Calculated properties

compound  symmetry  case  method  result
B3C5U4  Pmm2  +3.6% [100] uniaxial strain, lateral dimensions fixed  PET-MAD-S 1.6 (machine-learned potential)  strain energy per atom 12.33 meV atom⁻¹; stress along the uniaxial loading direction (positive for tension) 9.370 GPa
S7SeTaW3  P3m1  -  r²SCAN+D3(BJ)  average DOS within approximately ±0.4 eV of the Fermi level 0.185 states/eV per atom